First-principles data

hexagonal LaHg2 in P6/mmm, hexagonal
functional: DFT-r2SCAN
ε_1 at 633 nm: -12
ε_2 at 633 nm: 18

Ba2BiRhO6 in Fm-3m
functional: DFT-r2SCAN
ε_1 at 633 nm: 12
ε_2 at 633 nm: 8.6

hexagonal BiPt2Te2 in P63/mmc, hexagonal
functional: r2SCAN+rVV10
ε_1 at 633 nm: -4.2
ε_2 at 633 nm: 23

orthorhombic Ba2Ag2Au in Amm2, orthorhombic
functional: DFT-r2SCAN
ε_1 at 633 nm: -7.3
ε_2 at 633 nm: 10

WFeIr2 in Pmmm
functional: DFT-r2SCAN
ε_1 at 633 nm: 11
ε_2 at 633 nm: 34

tetragonal CuAgAu2 in P4/mmm, tetragonal
functional: DFT-r2SCAN
ε_1 at 633 nm: -11
ε_2 at 633 nm: 4.5

NdNi2Bi2 in P4/nmm
functional: DFT-r2SCAN
ε_1 at 633 nm: -1.2
ε_2 at 633 nm: 19

orthorhombic Pd2ZrGe in Cmcm, orthorhombic
functional: DFT-r2SCAN
ε_1 at 633 nm: 4.3
ε_2 at 633 nm: 23

orthorhombic CaPd4 in Imma, orthorhombic
functional: DFT-r2SCAN
ε_1 at 633 nm: -4.4
ε_2 at 633 nm: 18

tetragonal Rh4IrIn5 in P4/mmm, tetragonal
functional: DFT-r2SCAN
ε_1 at 633 nm: 0.35
ε_2 at 633 nm: 15

ScFe3Si2 in P6/mmm
functional: DFT-r2SCAN
ε_1 at 633 nm: -4.6
ε_2 at 633 nm: 22

hexagonal SmRe2 in P63/mmc, hexagonal
functional: DFT-r2SCAN
ε_1 at 633 nm: -5.3
ε_2 at 633 nm: 28

orthorhombic CaAg2Au10 in Fmmm, orthorhombic
functional: DFT-r2SCAN
ε_1 at 633 nm: -12
ε_2 at 633 nm: 8.2

Sr2CaZn2Ge2 in R-3m
functional: r2SCAN+rVV10
ε_1 at 633 nm: 10
ε_2 at 633 nm: 12

Ca5Pd6Ag in Immm
functional: DFT-r2SCAN
ε_1 at 633 nm: -7.3
ε_2 at 633 nm: 9.0

orthorhombic La2YSn7 in Cmmm, orthorhombic
functional: DFT-r2SCAN
ε_1 at 633 nm: -3.3
ε_2 at 633 nm: 22

Zr3Ru4Sb in R-3m
functional: DFT-r2SCAN
ε_1 at 633 nm: 13
ε_2 at 633 nm: 21

rhombohedral La2Ni3Rh in R-3m, rhombohedral
functional: DFT-r2SCAN
ε_1 at 633 nm: 1.6
ε_2 at 633 nm: 20

orthorhombic ZrAuB in Cmcm, orthorhombic
functional: DFT-r2SCAN
ε_1 at 633 nm: 3.1
ε_2 at 633 nm: 19

V2W3Mo3 in Immm
functional: DFT-r2SCAN
ε_1 at 633 nm: -2.8
ε_2 at 633 nm: 26

BaZnBiAs in I4/mmm
functional: r2SCAN+rVV10
ε_1 at 633 nm: 3.2
ε_2 at 633 nm: 4.9

trigonal Ti2Ni4GaAl in P-3m1, trigonal
functional: DFT-r2SCAN
ε_1 at 633 nm: 12
ε_2 at 633 nm: 29

Ti2MoIn in P4/mmm
functional: DFT-r2SCAN
ε_1 at 633 nm: 14
ε_2 at 633 nm: 27

monoclinic Pd8GeBi2 in C2/m, monoclinic
functional: DFT-r2SCAN
ε_1 at 633 nm: -6.0
ε_2 at 633 nm: 19

hexagonal Nb4SnC2Te in P-6m2, hexagonal
functional: DFT-r2SCAN
ε_1 at 633 nm: -5.2
ε_2 at 633 nm: 21

rhombohedral Li4AmAs2 in R-3m, rhombohedral
functional: DFT-r2SCAN
ε_1 at 633 nm: 7.6
ε_2 at 633 nm: 2.1

tetragonal LaRhIrSnP in P4/nmm, tetragonal
functional: DFT-r2SCAN
ε_1 at 633 nm: 5.6
ε_2 at 633 nm: 19

monoclinic BaPtP2 in P2/m, monoclinic
functional: DFT-r2SCAN
ε_1 at 633 nm: 6.3
ε_2 at 633 nm: 18

Sr3Ag9Ga2 in Immm
functional: DFT-r2SCAN
ε_1 at 633 nm: -15
ε_2 at 633 nm: 13

triclinic Y3Al2Ge4 in P-1, triclinic
functional: DFT-r2SCAN
ε_1 at 633 nm: 3.8
ε_2 at 633 nm: 26

Cr3Rh3Ir2 in Immm
functional: DFT-r2SCAN
ε_1 at 633 nm: -8.1
ε_2 at 633 nm: 35

tetragonal Ti4CuZn5 in P4/mmm, tetragonal
functional: DFT-r2SCAN
ε_1 at 633 nm: -0.09
ε_2 at 633 nm: 17